Simulation summary

DFT-LDA run on Hf4SbTe3 in No. 187 finished: volume = 22 Å³ per atom
DFT (PBE) run on V2Si in No. 139 finished: volume = 13 Å³ per atom
rev-vdW-DF2 run on SnI2·3H2O in No. 5 finished: volume = 19 Å³ per atom
r2SCAN meta-GGA run on TiOBr2 (titanium oxydibromide) in No. 44 finished: volume = 23 Å³ per atom
r2SCAN meta-GGA run on BaCaPt in No. 62 finished: volume = 31 Å³ per atom
r2SCAN meta-GGA run on Er2CBi in No. 194 finished: volume = 22 Å³ per atom
r2SCAN meta-GGA run on ScMgH4 in No. 123 finished: volume = 9 Å³ per atom
r2SCAN meta-GGA run on Zn3Si2S3 in R3m finished: volume = 20 Å³ per atom